Relaxed structures from a DFT study of Hf on Al's site in GaAl3P4 (P-43m)

They can include metastable forms and reference structures, such as a clean host or a free molecule. Learned potentials proposed many of the starting structures, and made any amorphous part.

A periodic cell (Al17Ga6HfP24, charge +1), relaxed in r2SCAN:
48
Lattice="-5.4726 -5.4726 5.4726 -5.4726 5.4726 5.4726 -5.4726 0 -10.9453" pbc="T T T"
P -6.895 1.291 -6.776
Al -8.185 -2.72 -5.494
Al -8.237 2.751 -5.451
Ga -5.435 -0.043 -5.429
P -9.531 -4.175 -4.164
P -6.841 -1.385 -4.086
P -9.58 1.371 -4.096
Hf -10.949 -2.72 -2.729
Al -8.171 0.035 -2.75
Al -2.736 -0.011 -2.737
Al -10.947 2.739 -2.736
P -4.101 -1.369 -1.364
P -12.314 1.372 -1.377
P -6.822 1.378 -1.365
P -9.574 4.092 -1.368
P -9.513 -1.291 -1.293
Al -8.175 -2.755 0.031
Ga -10.973 0.048 0.047
Ga -5.469 -0.007 -0.003
Al -8.202 2.732 -0.001
P -9.569 -4.106 1.376
P -12.307 -1.382 1.368
P -6.835 -1.36 1.378
P -9.567 1.384 1.384
P -4.109 1.364 1.367
P -6.846 4.104 1.362
Al -10.935 -2.737 2.736
Al -5.485 -2.738 2.736
Al -8.21 -0.004 2.736
Al -2.766 -0.031 2.713
Al -5.483 2.734 2.717
Al -13.656 -0.03 2.759
Al -10.937 2.734 2.755
P -6.851 -4.105 4.096
P -9.586 -1.36 4.094
P -4.116 -1.383 4.106
P -12.312 1.365 4.106
P -6.852 1.384 4.088
P -4.107 4.088 4.086
Al -8.246 -2.755 5.44
Ga -5.449 0.047 5.427
Ga -5.513 5.432 5.429
Ga -10.951 -0.006 5.475
Al -8.217 2.732 5.473
P -6.906 -1.295 6.766
P -9.597 1.378 6.836
P -6.846 4.092 6.84
Al -8.248 0.033 8.22

A periodic cell (Al17Ga6HfP24, charge -1), relaxed in r2SCAN:
48
Lattice="-5.4726 -5.4726 5.4726 -5.4726 5.4726 5.4726 -5.4726 0 -10.9453" pbc="T T T"
P -6.9 1.271 -6.783
Al -8.211 -2.739 -5.464
Al -8.213 2.739 -5.478
Ga -5.464 -0.058 -5.439
P -9.544 -4.169 -4.13
P -6.858 -1.398 -4.064
P -9.569 1.394 -4.101
P -4.099 1.36 -4.104
Hf -10.98 -2.717 -2.723
Al -5.482 -2.739 -2.706
Al -8.176 0.048 -2.745
Al -2.739 -0.007 -2.733
Al -10.948 2.732 -2.736
P -4.102 -1.367 -1.362
P -12.325 1.392 -1.367
P -6.816 1.387 -1.358
P -9.564 4.083 -1.372
P -9.503 -1.29 -1.322
Al -8.202 -2.746 0.01
Ga -10.949 0.044 0.021
Ga -5.471 -0.015 0.001
Al -8.21 2.735 0.001
P -12.299 -1.383 1.354
P -6.844 -1.364 1.383
P -9.577 1.393 1.399
P -4.098 1.357 1.359
P -6.852 4.106 1.368
Al -10.938 -2.732 2.725
Al -5.488 -2.733 2.75
Al -13.654 -0.034 2.744
Al -8.211 0.002 2.738
Al -2.761 -0.041 2.717
Al -5.466 2.736 2.708
P -6.847 -4.116 4.107
P -9.585 -1.365 4.092
P -4.116 -1.388 4.11
P -12.319 1.353 4.114
P -6.846 1.395 4.074
Ga -5.454 0.051 5.438
Ga -5.465 5.43 5.447
Al -8.215 -2.748 5.458
Ga -10.951 -0.017 5.476
Al -8.209 2.734 5.475
P -6.911 -1.274 6.768
P -9.609 1.39 6.832
P -6.847 4.084 6.836
Al -8.237 0.055 8.209
P -9.556 -1.392 9.53

A periodic cell (Al17Ga6HfP24, charge -1, atomic moments summing to 0.8 μB), relaxed in r2SCAN:
48
Lattice="-5.4726 -5.4726 5.4726 -5.4726 5.4726 5.4726 -5.4726 0 -10.9453" pbc="T T T"
P -9.584 -1.392 -6.831
P -6.917 1.257 -6.749
Al -8.196 -2.732 -5.476
Al -8.221 2.747 -5.474
Ga -5.469 -0.068 -5.426
P -9.511 -4.186 -4.182
P -6.855 -1.403 -4.059
P -9.578 1.374 -4.103
P -4.104 1.361 -4.101
Hf -10.967 -2.753 -2.726
Al -5.476 -2.738 -2.694
Al -8.204 0.012 -2.737
Al -2.738 0.001 -2.737
Al -10.948 2.73 -2.74
P -6.856 -4.112 -1.355
P -4.104 -1.359 -1.358
P -12.31 1.372 -1.376
P -6.834 1.388 -1.37
P -9.574 4.089 -1.367
P -9.52 -1.294 -1.291
Al -8.194 -2.736 0.027
Ga -10.943 0.037 0.034
Ga -5.479 0.009 0
Al -8.207 2.738 0.005
P -12.311 -1.382 1.358
P -6.842 -1.357 1.389
P -9.579 1.41 1.404
P -4.095 1.364 1.358
P -6.841 4.116 1.358
Al -10.941 -2.733 2.73
Al -5.485 -2.736 2.743
Al -13.667 -0.033 2.739
Al -8.208 0.03 2.737
Al -2.761 -0.036 2.732
Al -5.47 2.739 2.699
P -6.849 -4.111 4.1
P -9.578 -1.356 4.083
P -6.836 1.408 4.071
P -4.092 4.08 4.062
Al -8.226 -2.738 5.447
Ga -5.467 0.031 5.435
Ga -5.469 5.422 5.433
Ga -10.94 0.011 5.471
Al -8.207 2.739 5.467
P -6.904 -1.285 6.76
P -9.589 1.395 6.837
P -6.845 4.097 6.839
Al -8.219 0.019 8.201

A periodic cell (Al17Ga6HfP24, charge -3), relaxed in r2SCAN with forces of up to 0.13 eV/Å left:
48
Lattice="-5.4726 -5.4726 5.4726 -5.4726 5.4726 5.4726 -5.4726 0 -10.9453" pbc="T T T"
P -6.933 1.253 -6.719
Al -8.192 -2.73 -5.484
Al -8.219 2.771 -5.47
Ga -5.456 -0.082 -5.421
P -9.551 -4.103 -4.159
P -6.86 -1.419 -4.052
P -9.577 1.382 -4.105
P -4.112 1.367 -4.094
Hf -11.024 -2.753 -2.675
Al -5.467 -2.746 -2.688
Al -13.656 -0.005 -2.75
Al -8.219 0 -2.749
Al -2.738 0.012 -2.734
Al -10.944 2.728 -2.74
P -6.859 -4.115 -1.359
P -4.099 -1.352 -1.357
P -12.305 1.368 -1.379
P -6.846 1.379 -1.372
P -9.564 4.091 -1.375
P -9.516 -1.325 -1.299
Al -8.187 -2.753 0.035
Ga -10.945 0.021 0.022
Ga -5.477 0.018 -0.001
Al -8.208 2.736 0.004
P -12.321 -1.371 1.372
P -6.839 -1.348 1.39
P -9.581 1.405 1.4
P -4.09 1.365 1.364
P -6.85 4.124 1.362
Al -10.949 -2.731 2.738
Al -5.484 -2.741 2.728
Al -13.697 -0.001 2.723
Al -8.208 0.036 2.737
Al -2.745 -0.041 2.718
Al -5.479 2.739 2.697
P -6.841 -4.108 4.096
P -4.102 -1.401 4.094
P -9.59 -1.345 4.082
P -6.836 1.403 4.076
Al -8.229 -2.752 5.429
Ga -5.444 0.02 5.431
Ga -5.453 5.438 5.443
Ga -10.942 0.021 5.476
Al -8.203 2.739 5.468
P -6.882 -1.316 6.735
P -9.572 1.383 6.843
P -6.835 4.096 6.832
P -9.556 -1.394 9.524

A periodic cell (Al17Ga6HfP24, charge -3, atomic moments summing to 0.8 μB), relaxed in r2SCAN:
48
Lattice="-5.4726 -5.4726 5.4726 -5.4726 5.4726 5.4726 -5.4726 0 -10.9453" pbc="T T T"
P -6.84 -1.364 -9.571
P -9.559 -1.394 -6.836
P -6.929 1.278 -6.746
Al -8.177 -2.75 -5.486
Al -8.243 2.731 -5.468
Ga -5.488 -0.051 -5.43
P -9.508 -4.152 -4.182
P -6.856 -1.418 -4.059
P -9.587 1.352 -4.092
P -4.106 1.364 -4.099
Hf -10.97 -2.742 -2.712
Al -5.465 -2.741 -2.696
Al -8.206 -0.003 -2.734
Al -2.738 0.007 -2.737
Al -10.946 2.723 -2.736
P -6.842 -4.102 -1.352
P -4.103 -1.354 -1.358
P -12.299 1.346 -1.384
P -6.842 1.394 -1.373
P -9.58 4.11 -1.375
P -9.489 -1.309 -1.28
Al -8.187 -2.749 0.033
Ga -10.931 0.006 0.034
Ga -5.489 0.016 0.001
Al -8.211 2.751 -0.004
P -12.34 -1.385 1.36
P -6.838 -1.359 1.399
P -9.569 1.414 1.395
P -4.108 1.374 1.355
P -6.842 4.121 1.359
Al -10.951 -2.729 2.722
Al -5.475 -2.734 2.744
Al -13.681 0.003 2.737
Al -8.207 0.033 2.737
Al -2.75 -0.007 2.727
Al -5.48 2.738 2.704
P -6.85 -4.103 4.095
P -9.589 -1.357 4.067
P -6.837 1.404 4.081
P -4.095 4.072 4.068
Al -8.238 -2.745 5.432
Ga -5.471 -0.002 5.445
Ga -5.458 5.444 5.441
Ga -10.931 0.015 5.468
Al -8.2 2.749 5.471
P -6.928 -1.32 6.745
P -9.576 1.394 6.84
Al -8.209 -0.004 8.198

A periodic cell (Al17Ga6HfP24, charge -2, atomic moments summing to 0.5 μB), relaxed in r2SCAN with forces of up to 0.16 eV/Å left:
48
Lattice="-5.4726 -5.4726 5.4726 -5.4726 5.4726 5.4726 -5.4726 0 -10.9453" pbc="T T T"
P -6.916 1.263 -6.752
Al -8.204 -2.733 -5.471
Al -8.213 2.755 -5.478
Ga -5.461 -0.068 -5.43
P -9.538 -4.146 -4.149
P -6.858 -1.409 -4.059
P -9.572 1.391 -4.105
P -4.104 1.363 -4.099
Hf -10.999 -2.741 -2.707
Al -5.475 -2.742 -2.699
Al -8.199 0.022 -2.747
Al -2.738 0.001 -2.733
Al -10.946 2.73 -2.738
P -6.853 -4.116 -1.359
P -4.102 -1.36 -1.359
P -12.315 1.383 -1.371
P -6.832 1.384 -1.367
P -9.566 4.09 -1.375
P -9.512 -1.309 -1.314
Al -8.197 -2.747 0.02
Ga -10.945 0.031 0.018
Ga -5.475 0.002 0
Al -8.212 2.737 0
P -12.306 -1.38 1.36
P -6.843 -1.355 1.387
P -9.578 1.4 1.399
P -4.096 1.361 1.362
P -6.851 4.114 1.363
Al -10.942 -2.731 2.732
Al -5.487 -2.737 2.74
Al -13.668 -0.022 2.733
Al -8.21 0.02 2.738
Al -2.757 -0.04 2.723
Al -5.473 2.737 2.704
P -6.846 -4.113 4.102
P -9.585 -1.355 4.089
P -4.111 -1.396 4.106
P -6.841 1.399 4.077
Al -8.22 -2.749 5.448
Ga -5.45 0.036 5.438
Ga -5.461 5.431 5.444
Ga -10.946 0.002 5.476
Al -8.205 2.738 5.474
P -6.9 -1.29 6.754
P -9.591 1.389 6.838
P -6.842 4.094 6.838
Al -8.212 0.027 8.204
P -9.558 -1.394 9.528

A periodic cell (Al17Ga6HfP24, charge -2, atomic moments summing to 1.1 μB), relaxed in r2SCAN:
48
Lattice="-5.4726 -5.4726 5.4726 -5.4726 5.4726 5.4726 -5.4726 0 -10.9453" pbc="T T T"
P -9.562 -1.386 -6.839
P -6.913 1.276 -6.752
Al -8.19 -2.752 -5.479
Al -8.235 2.723 -5.472
Ga -5.489 -0.05 -5.426
P -9.519 -4.173 -4.186
P -6.858 -1.415 -4.057
P -9.582 1.359 -4.094
P -4.104 1.359 -4.099
Hf -10.949 -2.732 -2.714
Al -5.473 -2.738 -2.696
Al -8.2 0.008 -2.729
Al -2.739 -0.002 -2.737
Al -10.948 2.723 -2.738
P -6.843 -4.109 -1.351
P -4.105 -1.359 -1.358
P -12.309 1.357 -1.38
P -6.835 1.391 -1.368
P -9.583 4.105 -1.371
P -9.497 -1.285 -1.266
Al -8.196 -2.746 0.023
Ga -10.943 0.033 0.046
Ga -5.486 0 0.001
Al -8.214 2.749 -0.006
P -12.331 -1.382 1.363
P -6.839 -1.365 1.396
P -1.366 -1.367 1.368
P -9.57 1.414 1.402
P -4.108 1.368 1.352
P -6.843 4.112 1.361
Al -10.949 -2.73 2.719
Al -5.474 -2.732 2.749
Al -13.681 0 2.739
Al -8.21 0.018 2.738
Al -2.748 -0.004 2.725
Al -5.473 2.738 2.704
P -6.849 -4.108 4.096
P -9.586 -1.366 4.075
P -6.844 1.408 4.074
P -4.09 4.07 4.062
Al -8.225 -2.741 5.448
Ga -5.472 0.023 5.43
Ga -5.46 5.437 5.428
Ga -10.938 -0.003 5.468
Al -8.204 2.747 5.474
P -6.909 -1.307 6.744
P -9.585 1.389 6.836
Al -8.214 0.005 8.191

A periodic cell (Al17Ga6HfP24, atomic moments summing to 0.5 μB), relaxed in r2SCAN with forces of up to 0.16 eV/Å left:
48
Lattice="-5.4726 -5.4726 5.4726 -5.4726 5.4726 5.4726 -5.4726 0 -10.9453" pbc="T T T"
P -6.885 1.276 -6.779
Al -8.206 -2.734 -5.478
Al -8.215 2.74 -5.468
Ga -5.466 -0.058 -5.428
P -9.541 -4.19 -4.161
P -6.86 -1.399 -4.064
P -9.574 1.384 -4.101
P -4.103 1.36 -4.103
Hf -10.949 -2.723 -2.729
Al -5.479 -2.737 -2.702
Al -8.183 0.04 -2.739
Al -2.737 -0.003 -2.736
Al -10.946 2.736 -2.736
P -4.103 -1.363 -1.363
P -12.32 1.384 -1.372
P -6.82 1.386 -1.361
P -9.574 4.085 -1.363
P -9.521 -1.279 -1.296
Al -8.198 -2.746 0.018
Ga -5.47 -0.004 0
Ga -10.959 0.054 0.043
Al -8.207 2.733 0.004
P -12.301 -1.383 1.364
P -6.842 -1.361 1.377
P -9.576 1.399 1.402
P -4.095 1.358 1.363
P -6.847 4.109 1.363
Al -10.933 -2.736 2.732
Al -5.488 -2.735 2.741
Al -13.664 -0.037 2.747
Al -8.21 0.004 2.737
Al -2.756 -0.038 2.724
Al -5.471 2.736 2.703
P -6.845 -4.111 4.102
P -9.581 -1.361 4.096
P -4.119 -1.384 4.107
P -12.326 1.357 4.11
P -6.846 1.398 4.072
P -4.089 4.076 4.063
Ga -5.459 0.052 5.429
Ga -5.482 5.418 5.429
Al -8.222 -2.746 5.453
Ga -10.952 -0.005 5.473
Al -8.213 2.733 5.469
P -6.894 -1.283 6.767
P -9.601 1.386 6.834
P -6.845 4.085 6.836
Al -8.236 0.038 8.207

A periodic cell (Al35Ga12HfP48, charge +1), relaxed in r2SCAN:
96
Lattice="5.4726 10.9453 5.4726 5.4726 5.4726 -10.9453 -5.4726 10.9453 -5.4726" pbc="T T T"
P 1.371 15.044 -12.315
Al 2.743 13.683 -10.938
Ga 0.029 16.378 -10.9
Al 2.768 19.142 -10.912
P 4.055 9.641 -9.635
P 1.363 12.322 -9.582
P -1.374 15.039 -9.566
P 4.104 15.054 -9.577
P 1.373 17.791 -9.566
P 4.111 20.528 -9.568
Hf 5.481 8.187 -8.203
Al 2.708 10.977 -8.19
Al 0.007 13.686 -8.206
Al 5.473 13.691 -8.209
Al 2.743 16.415 -8.2
Al 5.472 19.151 -8.208
Al 2.736 21.885 -8.199
Al 5.473 24.618 -8.21
P -1.363 12.315 -6.859
P 4.03 6.772 -6.765
P 1.363 9.582 -6.843
P 6.896 9.653 -6.773
P 4.097 12.329 -6.842
P 1.367 15.054 -6.841
P 6.84 15.052 -6.842
P 4.101 17.794 -6.843
P 1.367 20.521 -6.84
P 6.834 20.525 -6.848
P 4.099 23.265 -6.843
Ga -0.002 10.955 -5.47
Al -2.699 13.706 -5.51
Al 2.732 13.694 -5.466
Al 8.202 13.681 -5.478
Ga 0.004 16.426 -5.477
Ga 5.466 16.417 -5.476
Al 8.178 19.14 -5.501
Al 2.735 19.155 -5.472
Ga 5.467 21.89 -5.475
Al 2.698 8.234 -5.435
Ga 5.442 10.998 -5.424
P -4.032 12.24 -4.183
P 1.356 6.842 -4.094
P -1.358 9.569 -4.111
P 4.101 9.581 -4.095
P 1.371 12.317 -4.105
P 6.848 12.33 -4.082
P 9.574 15.044 -4.105
P -1.364 15.053 -4.106
P 4.104 15.054 -4.102
P 1.373 17.786 -4.106
P 6.835 17.791 -4.103
P 4.104 20.523 -4.106
Al 8.17 16.384 -2.755
Al -2.702 16.451 -2.754
Al 0.004 19.153 -2.751
Al 2.74 5.479 -2.739
Al 0.003 8.216 -2.732
Al 5.472 8.211 -2.726
Al -2.698 10.912 -2.717
Al 2.73 10.949 -2.727
Al 0.008 13.684 -2.738
Al 5.458 13.684 -2.727
Al 2.734 16.416 -2.736
Al 5.464 19.157 -2.736
Al 2.735 21.89 -2.745
P 1.368 4.106 -1.378
P 4.097 6.847 -1.37
P -1.381 6.851 -1.383
P 1.365 9.58 -1.367
P -1.366 12.322 -1.372
P 4.097 12.315 -1.368
P 6.828 15.043 -1.362
P 1.367 15.05 -1.37
P -1.359 17.801 -1.368
P 4.1 17.79 -1.374
P 1.374 20.512 -1.383
Ga 0.029 5.519 -0.043
Al 2.741 8.221 -0.002
Ga 0.004 10.949 0.005
Ga 5.472 10.948 -0.002
Al 2.734 13.683 -0.001
Al 8.205 13.678 0
Ga 0.003 16.417 -0.001
Ga 5.464 16.422 0
Al 2.737 19.15 -0.001
P 1.374 6.852 1.37
P 4.106 9.582 1.368
P 1.369 12.321 1.37
P 6.841 12.316 1.37
P 4.101 15.05 1.366
P 1.37 17.79 1.367
Al 2.729 10.941 2.727
Al 5.472 13.683 2.725
Al 2.732 16.411 2.728
P 4.097 12.32 4.091
Ga 5.441 10.903 5.423

A periodic cell (Al35Ga12HfP48, atomic moments summing to 0.5 μB), relaxed in r2SCAN:
96
Lattice="5.4726 10.9453 5.4726 5.4726 5.4726 -10.9453 -5.4726 10.9453 -5.4726" pbc="T T T"
P 1.371 15.046 -12.316
P 4.093 17.792 -12.32
Al -2.736 13.675 -10.938
Al 2.74 13.682 -10.949
Ga 0.006 16.369 -10.896
Ga 5.468 16.421 -10.947
Al 2.75 19.152 -10.923
P 4.047 9.661 -9.658
P 1.366 12.323 -9.582
P 4.103 15.051 -9.576
P 1.373 17.787 -9.566
P 6.839 17.787 -9.577
P 4.107 20.525 -9.568
P -1.379 15.022 -9.544
Al 0.006 8.206 -8.209
Hf 5.466 8.211 -8.21
Al 2.719 10.968 -8.201
Al 0.003 13.67 -8.201
Al 5.472 13.683 -8.21
Al 2.738 16.413 -8.202
Al 5.472 19.153 -8.211
Al 2.738 21.889 -8.199
Al 5.475 24.622 -8.21
P -1.36 12.303 -6.857
P 6.839 20.52 -6.855
P 4.054 6.759 -6.756
P 1.378 9.572 -6.843
P 6.892 9.664 -6.766
P 4.1 12.322 -6.838
P 1.367 15.045 -6.843
P 6.84 15.049 -6.844
P 4.107 17.788 -6.844
P 1.367 20.519 -6.843
P 4.107 23.263 -6.839
Ga 0.001 5.477 -5.466
Ga 0.001 10.943 -5.476
Al -2.716 13.678 -5.498
Al 2.736 13.685 -5.469
Al 8.206 13.684 -5.471
Ga -0.003 16.412 -5.478
Ga 5.475 16.417 -5.469
Al 2.737 19.149 -5.476
Al 8.195 19.145 -5.499
Ga 5.477 21.885 -5.474
Al 2.719 8.211 -5.445
Ga 5.466 10.991 -5.416
P -4.058 12.238 -4.186
P 1.361 6.845 -4.087
P -1.363 9.571 -4.114
P 4.096 9.58 -4.092
P 1.368 12.316 -4.103
P 6.85 12.344 -4.069
P -1.378 15.046 -4.108
P 9.578 15.043 -4.108
P 4.104 15.05 -4.1
P 1.371 17.777 -4.114
P 6.851 17.787 -4.101
P 4.11 20.513 -4.11
Al 0.004 19.142 -2.76
Al 2.735 5.469 -2.735
Al -0.003 8.219 -2.74
Al 5.47 8.207 -2.733
Al -2.721 10.923 -2.737
Al 2.73 10.946 -2.73
Al -0.005 13.68 -2.741
Al 5.467 13.693 -2.719
Al -2.718 16.439 -2.743
Al 2.735 16.414 -2.737
Al 8.195 16.389 -2.74
Al 2.742 21.88 -2.749
P 1.374 4.1 -1.379
P 4.097 6.842 -1.372
P -1.38 6.862 -1.396
P 1.362 9.581 -1.37
P 4.097 12.319 -1.369
P 1.365 15.046 -1.373
P 6.836 15.046 -1.355
P -1.363 17.803 -1.373
P 4.106 17.786 -1.375
P 1.383 20.487 -1.41
Ga 0.015 5.512 -0.052
Ga 0.002 21.836 -0.052
Al 2.733 8.213 -0.005
Ga 5.471 10.944 -0.002
Al 2.732 13.681 0.001
Ga -0.002 16.417 -0.004
Al 2.74 19.147 -0.006
P 1.371 6.849 1.364
P 4.103 9.574 1.361
P 6.842 12.308 1.368
P 4.105 15.045 1.368
P 1.369 17.788 1.364
Al 2.734 10.938 2.728
Al 5.475 13.676 2.731
Al 2.736 16.413 2.727
P 4.101 12.309 4.09

A periodic cell (Al17Ga6HfP24, charge +1), relaxed in HSE06 with forces of up to 0.15 eV/Å left:
48
Lattice="-5.4726 -5.4726 5.4726 -5.4726 5.4726 5.4726 -5.4726 0 -10.9453" pbc="T T T"
P -6.916 1.281 -6.763
Al -8.179 -2.718 -5.501
Ga -5.436 -0.047 -5.427
Al -8.244 2.754 -5.442
P -9.51 -4.187 -4.177
P -6.843 -1.386 -4.084
P -9.584 1.369 -4.092
Hf -10.951 -2.727 -2.732
Al -5.467 -2.737 -2.715
Al -8.165 0.041 -2.748
Al -2.738 -0.012 -2.737
Al -10.947 2.741 -2.736
P -4.102 -1.369 -1.366
P -12.311 1.371 -1.379
P -6.824 1.383 -1.362
P -9.571 4.088 -1.367
P -9.496 -1.287 -1.286
Al -8.168 -2.756 0.04
Ga -10.968 0.049 0.048
Ga -5.471 -0.007 -0.004
Al -8.202 2.733 0.004
P -9.568 -4.106 1.376
P -12.305 -1.381 1.369
P -6.833 -1.359 1.385
P -9.569 1.388 1.388
P -4.107 1.365 1.365
P -6.844 4.105 1.365
Al -10.936 -2.739 2.736
Al -5.484 -2.739 2.738
Al -8.21 0.001 2.736
Al -2.771 -0.036 2.709
Al -5.481 2.735 2.715
Al -13.65 -0.035 2.763
P -6.853 -4.107 4.096
P -9.585 -1.36 4.087
P -4.115 -1.383 4.105
P -12.313 1.366 4.108
P -6.851 1.388 4.085
P -4.105 4.087 4.084
Al -8.252 -2.756 5.433
Ga -5.453 0.048 5.423
Ga -5.512 5.428 5.426
Ga -10.949 -0.007 5.474
Al -8.218 2.732 5.468
P -6.924 -1.287 6.758
P -9.597 1.383 6.835
P -6.848 4.089 6.838
Al -8.255 0.041 8.22

A periodic cell (Al17Ga6HfP24, charge -1, net moment 2 μB), relaxed in HSE06:
48
Lattice="-5.4726 -5.4726 5.4726 -5.4726 5.4726 5.4726 -5.4726 0 -10.9453" pbc="T T T"
P -6.915 1.261 -6.754
Al -8.205 -2.73 -5.468
Al -8.215 2.749 -5.481
Ga -5.48 -0.071 -5.427
P -9.513 -4.193 -4.181
P -6.856 -1.41 -4.051
P -9.575 1.384 -4.103
P -4.108 1.359 -4.106
Hf -10.964 -2.742 -2.728
Al -5.471 -2.738 -2.691
Al -8.211 0.009 -2.737
Al -2.738 0.01 -2.736
Al -10.946 2.734 -2.738
P -6.86 -4.113 -1.365
P -4.1 -1.353 -1.359
P -12.311 1.382 -1.373
P -6.839 1.387 -1.374
P -9.571 4.091 -1.365
P -9.512 -1.292 -1.279
Al -8.189 -2.738 0.029
Ga -10.947 0.034 0.032
Ga -5.474 0.019 -0.003
Al -8.206 2.739 0.005
P -12.3 -1.395 1.362
P -6.841 -1.346 1.383
P -9.58 1.409 1.4
P -4.089 1.361 1.367
P -6.844 4.122 1.358
Al -10.933 -2.737 2.736
Al -5.492 -2.738 2.735
Al -13.665 -0.04 2.73
Al -8.21 0.033 2.736
Al -2.761 -0.043 2.741
Al -5.476 2.737 2.694
P -6.842 -4.113 4.105
P -4.123 -1.401 4.112
P -9.58 -1.348 4.086
P -6.839 1.408 4.072
P -4.094 4.071 4.052
Al -8.23 -2.74 5.444
Ga -5.466 0.036 5.437
Ga -5.465 5.413 5.433
Ga -10.943 0.02 5.473
Al -8.21 2.738 5.469
P -6.909 -1.284 6.745
P -9.583 1.39 6.846
P -6.849 4.093 6.84
Al -8.209 0.014 8.205

A periodic cell (Al17Ga6HfP24, net moment 1 μB), relaxed in HSE06 with forces of up to 0.11 eV/Å left:
48
Lattice="-5.4726 -5.4726 5.4726 -5.4726 5.4726 5.4726 -5.4726 0 -10.9453" pbc="T T T"
P -6.898 1.262 -6.765
Al -8.199 -2.738 -5.484
Al -8.22 2.733 -5.465
Ga -5.474 -0.062 -5.422
P -9.521 -4.21 -4.182
P -6.864 -1.404 -4.058
P -9.578 1.378 -4.098
P -4.102 1.357 -4.1
Hf -10.945 -2.727 -2.733
Al -5.481 -2.737 -2.697
Al -8.183 0.04 -2.731
Al -2.736 -0.004 -2.737
Al -10.946 2.736 -2.736
P -6.858 -4.112 -1.361
P -4.103 -1.363 -1.362
P -12.314 1.376 -1.376
P -6.82 1.391 -1.363
P -9.576 4.086 -1.363
P -9.51 -1.268 -1.278
Al -8.197 -2.742 0.027
Ga -5.47 -0.001 0
Al -8.207 2.736 0.004
Ga -10.952 0.054 0.05
P -12.302 -1.388 1.363
P -6.839 -1.361 1.382
P -9.574 1.406 1.406
P -4.09 1.36 1.361
P -6.844 4.109 1.361
Al -10.931 -2.735 2.729
Al -5.488 -2.737 2.742
Al -13.662 -0.04 2.745
Al -8.21 0.009 2.735
Al -2.758 -0.039 2.728
Al -5.468 2.736 2.696
P -6.845 -4.113 4.101
P -9.579 -1.362 4.09
P -4.119 -1.388 4.107
P -6.846 1.405 4.066
P -4.085 4.07 4.057
Al -8.223 -2.741 5.448
Ga -5.466 0.055 5.42
Ga -5.475 5.411 5.42
Ga -10.95 -0.002 5.469
Al -8.212 2.737 5.468
P -6.904 -1.27 6.751
P -9.599 1.39 6.832
P -6.843 4.087 6.836
Al -8.236 0.038 8.201

A periodic cell (Al17Ga6HfP24, charge -3), relaxed in HSE06 with forces of up to 0.14 eV/Å left:
48
Lattice="-5.4726 -5.4726 5.4726 -5.4726 5.4726 5.4726 -5.4726 0 -10.9453" pbc="T T T"
P -6.944 1.231 -6.709
Al -8.195 -2.731 -5.475
Al -8.214 2.767 -5.476
Ga -5.456 -0.088 -5.42
P -9.535 -4.135 -4.168
P -9.575 1.384 -4.106
P -4.112 1.364 -4.093
P -6.86 -1.418 -4.046
Hf -11.032 -2.754 -2.684
Al -5.471 -2.746 -2.685
Al -13.659 0.002 -2.747
Al -8.219 0.004 -2.745
Al -2.738 0.011 -2.733
Al -10.946 2.725 -2.739
P -6.862 -4.108 -1.351
P -4.101 -1.353 -1.357
P -12.308 1.372 -1.372
P -6.841 1.383 -1.373
P -9.562 4.085 -1.374
P -9.51 -1.307 -1.289
Al -8.196 -2.746 0.035
Ga -10.944 0.027 0.027
Ga -5.477 0.02 0
Al -8.205 2.735 0.006
P -12.321 -1.375 1.368
P -6.84 -1.348 1.392
P -9.579 1.411 1.405
P -4.088 1.365 1.361
P -6.846 4.125 1.362
Al -10.948 -2.729 2.734
Al -5.484 -2.74 2.731
Al -13.685 -0.006 2.73
Al -8.208 0.039 2.737
Al -2.747 -0.044 2.716
Al -5.473 2.739 2.696
P -6.845 -4.109 4.095
P -4.099 -1.403 4.094
P -9.588 -1.347 4.081
P -6.834 1.406 4.07
Al -8.226 -2.75 5.431
Ga -5.441 0.025 5.424
Ga -5.456 5.43 5.437
Ga -10.942 0.023 5.472
Al -8.202 2.737 5.464
P -6.902 -1.288 6.717
P -9.575 1.387 6.842
P -6.84 4.09 6.833
P -9.552 -1.397 9.521

A periodic cell (Al17Ga6HfP24, charge -2, net moment 3 μB), relaxed in HSE06:
48
Lattice="-5.4726 -5.4726 5.4726 -5.4726 5.4726 5.4726 -5.4726 0 -10.9453" pbc="T T T"
P -6.84 -1.369 -9.574
P -9.57 -1.393 -6.844
P -6.907 1.281 -6.746
Al -8.195 -2.747 -5.475
Al -8.228 2.73 -5.475
Ga -5.487 -0.051 -5.425
P -9.521 -4.176 -4.193
P -6.858 -1.417 -4.052
P -9.579 1.365 -4.101
P -4.107 1.361 -4.098
Hf -10.948 -2.728 -2.72
Al -5.473 -2.738 -2.69
Al -8.21 0.004 -2.729
Al -2.739 0.001 -2.737
Al -10.944 2.721 -2.74
P -4.104 -1.354 -1.354
P -12.309 1.367 -1.378
P -6.841 1.393 -1.377
P -9.581 4.1 -1.369
P -9.498 -1.289 -1.257
Al -8.198 -2.752 0.021
Ga -10.948 0.032 0.045
Ga -5.489 0.009 -0.002
Al -8.216 2.745 -0.003
P -12.323 -1.388 1.37
P -6.842 -1.362 1.389
P -9.576 1.413 1.404
P -4.101 1.36 1.359
P -6.845 4.119 1.356
Al -10.94 -2.727 2.728
Al -5.481 -2.733 2.744
Al -13.687 -0.004 2.732
Al -8.207 0.022 2.736
Al -2.741 -0.005 2.736
Al -5.477 2.735 2.694
P -6.845 -4.112 4.097
P -9.577 -1.357 4.082
P -12.322 1.358 4.113
P -6.842 1.41 4.074
P -4.093 4.063 4.053
Al -8.223 -2.748 5.45
Ga -5.469 0.023 5.429
Ga -5.46 5.429 5.428
Ga -10.935 0.007 5.47
Al -8.203 2.747 5.476
P -6.914 -1.301 6.734
P -9.579 1.391 6.844
Al -8.208 0.004 8.196
